Q: What does r2SCAN+SOC give for Mg substituting for Zn in BaZn3P3 (Pm-3n) (1 in 12)?
A: The DOS near E_F (about ±0.4 eV) is 0.182 states/eV per atom.